{"compound": "Si(OH)3-NHSiH3 + HF reaction in water (Si–N bond breaking, silicon nitride cluster model)", "system": "associative attack at 1 molar etchant, with 2 more water molecules included explicitly", "method": "ωB97M-V/SMD//B3LYP-D4", "remark": "this method missed its lab check; ωB97M-V's Si-N barriers are far below those from measured etch rates", "ΔG‡ component at 25 °C from the electronic energy in vacuum [kJ mol⁻¹]": -28.4, "continuum solvation contribution to the Gibbs energy of activation at 25 °C [kJ mol⁻¹]": 13.6, "zero-point energy contribution to the Gibbs free energy of activation at 25 °C [kJ mol⁻¹]": 17.1, "finite-temperature enthalpy correction to the Gibbs free energy barrier (without ZPVE) at 25 °C [kJ mol⁻¹]": -4.6, "activation entropy term −TΔS‡ at 25 °C [kJ mol⁻¹]": 58.3}